Within r2SCAN+rVV10, Tl2CuInCl6 (space group R3) is found to have a formation energy of -1.21 eV/atom.
A (210)-oriented surface of delta-O3U was studied in r2SCAN+rVV10, where its surface energy equals 0.82 J/m2.
Within r2SCAN+rVV10, In3Zr (space group I4/mmm, #139) is found to have a formation energy of -0.36 eV/atom.
P2S5SeZn2 (space group C2/m, #12) was studied in HSE06+D3, where its theoretical band gap equals 3.07 eV.
The (111) surface of Cs2AgInCl6 double perovskite (space group Fm-3m) (another cut) was studied in r2SCAN+rVV10 (remark: may be polar), where its surface energy equals 0.50 J/m2.
Ga2GePt2 (space group P63/mmc, #194) was studied in r2SCAN, where its energy above competing phases equals 16 meV/atom and its states at Fermi level equals 0.24 per eV per atom.
AlLiO8W2 (space group C2/c, #15) was studied in r2SCAN, where its density equals 7.09 g/cm³, its energy above competing phases equals -17 meV/atom and its cohesive energy equals 6.22 eV/atom.
Within r2SCAN, the cation-first AlAs-on-GaAs heterojunction at a strain of +0% (remark: positive if it keeps its carrier in the second material) is found to have a valence band offset of 0.449 eV and a conduction band offset of 0.364 eV.